Computed values

* Cu2Ti (space group Cmcm), -0.75% uniaxial strain along [001]: DFT-HSE06 cell volume per atom 13.2 Å^3/atom
* Ag2LiSbSe4 (space group I-4): DFT-r2SCAN cell volume per atom 26.7 Å^3/atom
* GaRhZn2 (space group P2_1/m), -1% biaxial strain in the (001) plane: DFT-PBEsol cell volume per atom 13.7 Å^3/atom
* As2CuLuZn (space group P3m1): DFT-r2SCAN cell volume per atom 18.9 Å^3/atom
* NbNiSi3 (space group Cmmm), -0.8% uniaxial strain along [001]: SevenNet-l3i5 (machine-learned potential) cell volume per atom 14.2 Å^3/atom
* Ge3SiSn4 (space group R3m): PET-OMat-S (machine-learned potential) cell volume per atom 29.6 Å^3/atom
* Ge3Nb5Ti (space group R3): DFT-r2SCAN cell volume per atom 18.2 Å^3/atom
* Ta5V3 (space group P4/mmm), +1% biaxial strain in the (001) plane: DFT-PBEsol cell volume per atom 16.1 Å^3/atom